Within BEEF-vdW, the (10-10) facet of hexagonal Mg3PtGa3Ge2 (space group P-62m, #189) (17.5 Å film) (remark: doubtful: it includes the strain energy of another functional's geometry) is found to have a surface energy σ of 0.7 J/m^2.